Crystal	Space group	Case	Theory	Remark	Result
monoclinic strontium gallium phosphide Sr<sub>3</sub>Ga<sub>2</sub>P<sub>4</sub>	C2/c, monoclinic	Ga-on-P antisite defect, Wyckoff site 8f, x = 0.12, y = 0.32, z = 0.02, optimal growth conditions for forming this defect	r²SCAN with HSE06 band edges	-	defect formation energy at mid-gap 1.64 eV
IrAs3	Im-3	neutral As vacancy, As-rich	DFT (r2SCAN)	-	defect formation energy 3.38 eV
zinc oxide ZnO	-	vacancy-S pair (V<sub>O</sub>–S<sub>O</sub>)	DFT (r2SCAN)	-	metastable E(+/2+) - E<sub>VBM</sub> 0.94 eV; metastable E(0/+) - E<sub>VBM</sub> 0.43 eV
orthorhombic dysprosium iron oxide DyFeO<sub>3</sub> (001) surface	Pnma, orthorhombic	terminated by 2 O, with O beneath	r²SCAN+U	4f moments left out	atom-projected moment m of the Fe atoms closest to the surface 3.79 μB